Computed values

| Formula | Case | Functional | Remark | Log10 of the net rate per site in s⁻¹, ignoring competing reactions (150 °C) | Log10 of the net rate per site in s⁻¹, ignoring competing reactions (250 °C) | Log10 of the net rate per site in s⁻¹, ignoring competing reactions (350 °C) |
|---|---|---|---|---|---|---|
| amorphous SiO2 with 4.1 OH per nm² | reaction O-H* + Hf(NMe2)4 → O-Hf(NMe2)3* + HNMe2 (Hf(NMe2)4 = tetrakis(dimethylamido)hafnium) at a full inhibitor layer of trimethoxy(propyl)silane (bound by Si(nPr)(OMe)3 + H* → SiC5H13O2* + CH4O; 2.8 per nm²), 1.45 nm² cell, gas at 10 Pa | transition-state theory on HSE06-D3(BJ)//r²SCAN+rVV10 | not checked against measurements; from a constrained structure, not a true saddle; one patch of a glass that a learned potential made; the slab has a lower form; with estimated vibrations | -29.7 | -25.1 | -21.9 |